[DFT-HSE06] tetragonal Ta3B2 [P4/mbm], Cd substituting for Ta (CdTa) (6-fold site), 1 in 24: density of states within about 0.4 eV of the Fermi level = 0.246 states/eV per atom
[DFT-PBEsol] V7Al [R-3m]: density of states within about 0.4 eV of the Fermi level = 1.316 states/eV per atom
[DFT-HSE06] Zr4SeS [C2/m] (remark: doubtful: the average over energy may be far from the value at the Fermi level itself, and can even change the other way): density of states within about 0.4 eV of the Fermi level = 0.404 states/eV per atom
[DFT-r2SCAN] Ca4Pt4Si3Ge [R3]: density of states within about 0.4 eV of the Fermi level = 0.254 states/eV per atom, shear modulus (Hill average) = 19.42 GPa, Young's modulus (Hill average) = 54.32 GPa, energy of mixing from CaPtSi and CaPtGe in the P213 structure = -2.758 meV/atom, Poisson's ratio (Hill average) = 0.398, longitudinal speed of sound in a polycrystal = 4.041 km/s
[DFT-PBEsol] HfZrIrCo [F-43m] (remark: not the ground state): density of states within about 0.4 eV of the Fermi level = 0.915 states/eV per atom, spin polarisation near the Fermi level = -10.22 %, largest spin moment on one atom = 0.965 μB
[DFT-r2SCAN] cubic WCr3 [Fm-3m], neutral vacancy on the Cr sublattice (VCr) (next to 8 Cr), 32-atom cell (remark: doubtful: a missing or small moment may come from starting with too little spin, or none): density of states within about 0.4 eV of the Fermi level = 0.687 states/eV per atom
[DFT (LDA)] tetragonal YScAl2 [P4/mmm]: density of states within about 0.4 eV of the Fermi level = 0.527 states/eV per atom
[vdW-DF-C09] RhPt2Cu8 [C2/m]: density of states within about 0.4 eV of the Fermi level = 0.559 states/eV per atom
[OFR2] trigonal Co2NiCu3 [P3m1], Ga substituting for Ni (GaNi) (next to 6 Cu and 6 Ni), 25% Ga: density of states within about 0.4 eV of the Fermi level = 0.753 states/eV per atom, spin polarisation near the Fermi level = -52.16 %, net spin moment of the cell = 14.64 μB, largest spin moment on one atom = 1.694 μB
[r²SCAN+rVV10] In3Te4 [R-3m], Re substituting for In (site 2 of 2), 1 in 12: density of states within about 0.4 eV of the Fermi level = 0.340 states/eV per atom
[DFT (LDA)] orthorhombic TiFeSi [Pnma]: density of states within about 0.4 eV of the Fermi level = 0.589 states/eV per atom
[DFT-PBEsol] trigonal Hf6O [P-31m]: density of states within about 0.4 eV of the Fermi level = 0.651 states/eV per atom
[vdW-DF3-opt2] monoclinic Hf2ZrTiO2 [C2/m]: density of states within about 0.4 eV of the Fermi level = 0.342 states/eV per atom
[DFT-r2SCAN] orthorhombic Mo5RuIrAl [Pmm2], neutral Ru-on-Ir antisite defect (RuIr), 32-atom cell: density of states within about 0.4 eV of the Fermi level = 0.611 states/eV per atom
[DFT-PBEsol] Hf4Ti2CN5 [P3m1], neutral N vacancy (site 1 of 5), 48-atom cell: density of states within about 0.4 eV of the Fermi level = 0.321 states/eV per atom
[WC] tetragonal VTaMo2O10 [P4mm], W substituting for Mo (W_Mo), 1 in 4: density of states within about 0.4 eV of the Fermi level = 0.249 states/eV per atom, spin polarisation near the Fermi level = -4.55 %, net spin moment of the cell = 1.693 μB, largest spin moment on one atom = 0.739 μB
[DFT-PBEsol] orthorhombic SrRh5P2 [Immm]: density of states within about 0.4 eV of the Fermi level = 0.597 states/eV per atom, shear modulus (Hill average) = 71.11 GPa, Young's modulus (Hill average) = 187.9 GPa, Poisson's ratio (Hill average) = 0.321, longitudinal speed of sound in a polycrystal = 5.498 km/s, transverse speed of sound in a polycrystal = 2.823 km/s
[DFT-r2SCAN] W2Mo2GeSi7 [P4mm], neutral Ge-on-Mo antisite (next to 10 Si), 48-atom cell: density of states within about 0.4 eV of the Fermi level = 0.190 states/eV per atom
[DFT-r2SCAN] monoclinic Sn2Mo2S7Te [Cm], N substituting for S (NS) (site 4 of 5), 1 in 28: density of states within about 0.4 eV of the Fermi level = 0.362 states/eV per atom
[r²SCAN+rVV10] SnGe11 [Pmm2]: density of states within about 0.4 eV of the Fermi level = 0.030 states/eV per atom
[DFT-r2SCAN] orthorhombic Ca2Ir4ZnGe3 [C222], Si substituting for Ge (SiGe) (5-fold site), 1 in 9: density of states within about 0.4 eV of the Fermi level = 0.349 states/eV per atom
[DFT (LDA)] hexagonal Mg3PdAl3Ge2 [P-62m], As substituting for Ge (AsGe), 8.33% As: density of states within about 0.4 eV of the Fermi level = 0.231 states/eV per atom
[optB88-vdW] Nb2Ni3Al [P63/mmc]: density of states within about 0.4 eV of the Fermi level = 1.295 states/eV per atom
[optB88-vdW] CaAlSi [I41md]: density of states within about 0.4 eV of the Fermi level = 0.356 states/eV per atom
[vdW-DF2] trigonal Au4Ga3Sn3 [P3m1], neutral Ga-on-Au antisite defect (GaAu) (site 2 of 4), 40-atom cell: density of states within about 0.4 eV of the Fermi level = 0.356 states/eV per atom
[DFT-r2SCAN] tetragonal Hf2VPd9 [P4/mmm], neutral vanadium-on-Pd antisite defect (site 1 of 4), 24-atom cell: density of states within about 0.4 eV of the Fermi level = 0.409 states/eV per atom, spin polarisation near the Fermi level = 41.29 %, largest spin moment on one atom = 2.378 μB
[DFT-r2SCAN] Nb2AlC MAX phase [P6_3/mmc], Cd substituting for Al (CdAl), 25% Cd: density of states within about 0.4 eV of the Fermi level = 0.398 states/eV per atom
[optB88-vdW] orthorhombic BaPd2Al3 [Cmcm], Au substituting for Pd (AuPd), 1 in 8: density of states within about 0.4 eV of the Fermi level = 0.434 states/eV per atom
[DFT-r2SCAN] orthorhombic Fe2CoNi5 [Pbam], neutral Ni-on-Co antisite defect (NiCo), 32-atom cell: density of states within about 0.4 eV of the Fermi level = 0.542 states/eV per atom, spin polarisation near the Fermi level = -50.08 %, net spin moment of the cell = 44.41 μB, largest spin moment on one atom = 3.165 μB
[DFT-r2SCAN] hexagonal NbMoCN [P-6m2], neutral vacancy on the Mo sublattice (VMo), 32-atom cell: density of states within about 0.4 eV of the Fermi level = 0.405 states/eV per atom
[DFT (LDA)] hexagonal Sc3Ti3FeBiSb [P-6]: density of states within about 0.4 eV of the Fermi level = 1.167 states/eV per atom, largest spin moment on one atom = 0.003 μB, spin polarisation near the Fermi level = 2.80 %
[DFT-PBEsol] orthorhombic Fe25Ir2 [Immm], close pair (remark: doubtful): density of states within about 0.4 eV of the Fermi level = 1.387 states/eV per atom, spin polarisation near the Fermi level = -0.51 %, net spin moment of the cell = 4.284 μB, largest spin moment on one atom = 1.634 μB